Calculations on neutral O at an interstitial site in sphalerite-type cadmium(II) selenide (Cd-rich case, periodic cell with 32 atoms) with PBE yield a defect formation energy of 0.2 eV.

Calculations on a neutral S vacancy in MnS (space group I-4m2) (under +2% of biaxial strain in the (001) plane, 32-atom cell, Mn-rich) with MACE-MPA-0 (machine-learned potential) (remark: doubtful: it relaxed to a cell whose proportions differ from the given one's by over 8%) yield a defect formation energy of 2.8 eV.

Calculations on a neutral vacancy on the Ge sublattice in germanium oxide (space group #96) (O-rich case, periodic cell with 24 atoms) with PBE yield a defect formation energy of 6.5 eV.

With PBEsol, we obtain for a neutral vacancy on the Zr sublattice in ZrTiGe$_2$O$_8$ (space group #71) (48-atom cell, chemical potentials of the pure elements) a defect formation energy of 15.9 eV.

Calculations on neutral P on the In site in zinc blende indium(III) phosphide (In-rich case, periodic cell with 32 atoms) with PBE+D3(BJ) (remark: doubtful: it includes the strain energy of another functional's geometry) yield a defect formation energy of 2.8 eV.

With r2SCAN, we obtain for a neutral Sb self-interstitial in GaAl$_5$Sb$_6$ (space group #156) (36-atom cell, chemical potentials of the pure elements) a defect formation energy of 3.4 eV.

Calculations on a neutral vacancy on the N sublattice (site 6 of 6) in Y$_2$Ga$_2$AlInN$_6$ (space group #1) (36-atom cell, chemical potentials of the pure elements) with r2SCAN (remark: doubtful: it includes the strain energy of another functional's geometry) yield a defect formation energy of 3.1 eV.

Calculations on neutral As on the Al site in Ga$_3$AlAs$_4$ (space group #38) (32-atom cell, chemical potentials of the pure elements) with PET-OMat-S (machine-learned potential) yield a defect formation energy of 2.2 eV.

Calculations on a neutral vacancy on the Ni sublattice in δ-Al$_3$Ni$_2$ (Ni-rich case, periodic cell with 30 atoms) with MACE-MPA-0 (machine-learned potential) yield a defect formation energy of 1.9 eV.

With PBE, we obtain for a neutral vacancy on the O sublattice (site 2 of 3) in GaTiTaO$_6$ (space group #102) (36-atom cell, chemical potentials of the pure elements) a defect formation energy of 4.7 eV.

Calculations on a neutral N vacancy (site 3 of 3) in Ti3HfCN3 (space group R3m) (32-atom cell, from the pure elements) with r2SCAN yield a defect formation energy of 3.1 eV.

Calculations on a neutral vacancy on the Zr sublattice in a sheet of HfZr$_2$S$_6$ (27-atom cell, chemical potentials of the pure elements) with PET-MAD-S 1.6 (machine-learned potential) yield a defect formation energy of 7.9 eV.